crystal  symmetry  system  functional  remark  effective harmonic phonon energy of the q = 0 potential energy curve in the 0/-1 configuration coordinate diagram [meV]  dimensionless Huang–Rhys coupling constant S for the defect relaxing in charge state -1 from its charge 0 geometry  effective harmonic phonon energy of the q = -1 potential energy curve in the 0/-1 configuration coordinate diagram [meV]  free-to-bound emission linewidth at 0 K (electron capture in charge state 0) [eV]
monoclinic HfO2  #14  Cu_{Hf}, spin state with total moment 1 μB for defect charge 0 and 2 μB for defect charge -1, metastable form of the defect at charge -1  r2SCAN  the same atoms are lower as another defect; a lower electronic state was found; one vibration describes it poorly; such values missed their lab check  26  52  28  0.40